Simulation summary

We ran r2SCAN ΔSCF on the Ta_Zr-V_O associate in monoclinic zirconia (P2₁/c, #14) (charge -3, on the O site with 3 Zr at 2.05 to 2.16 Å, atom: Zr with 6 O at 2.14 to 2.53 Å and 1 Ta at 2.77 Å, 1.9 Å from the defect) (remark: such values missed their lab check, which had only other elements) and found that its initial-state term of ΔEB(Zr 3d) (defective minus perfect crystal) is -2.00 eV.